Ta$_3$CN in R3m, no. 160
functional: r2SCAN
density: 15.10 g/cm3
energy relative to competing phases: 137 meV per atom
energy of cohesion: 8.08 eV per atom
DOS(E$_F$): 0.42 per eV per atom

VBaSe$_4$ in P4/nbm, no. 125
functional: r2SCAN
remark: the magnetic order is undecided
largest local moment: 0.08 μ_B
saturation magnetization: 0.03 T
absolute spin polarisation at the Fermi level: 10 %

TiCr$_2$GaN$_2$ in P6$_3$/mmc, no. 194
functional: r2SCAN
density: 6.23 g/cm3
energy relative to competing phases: 38 meV per atom
energy of cohesion: 4.95 eV per atom
DOS(E$_F$): 0.27 per eV per atom

VBi$_2$O$_4$ in P1, no. 1
functional: r²SCAN+U+rVV10
enthalpy of formation: -1.70 eV per atom